DFT results

formula, system, theory, remark, "E_TS − E_IS, with the adsorbed reactant as initial state [eV]"
the reaction AlH3(N(CH3)3)* → AlH3* + N(CH3)3* on Rh(111) precovered with 1.3 hfac per nm², "1.57 nm² cell, hfac: hexafluoroacetylacetonate", rev-vdW-DF2, "this method missed its lab check on clean surfaces' barriers; it may split as it lands; only an estimate, as no saddle converged", 2.70